crystal & space group & system & functional & frequency of the lowest Γ-point optical mode (negative values denote imaginary frequencies) [cm-1] \\
\hline
Ti$_{2}$N$_{2}$ClBr & #25 & -0.75% (001) biaxial strain & MACE-MPA-0+D3(BJ) (machine-learned potential) & 80.60 \\
PbSrTiSnO6 & P4/mmm & - & SevenNet-0 (machine-learned potential) & -218.8 \\
cubic perovskite KNbO$_{3}$ & - & +2.4% strain along [111], no Poisson relaxation & PET-MAD-S 1.6 (machine-learned potential) & -244.0 \\
InS & P-6m2 & +3% biaxial strain in the (0001) plane, other dimensions held & PET-MAD-S 1.6+D3(BJ) (machine-learned potential) & 19.85 \\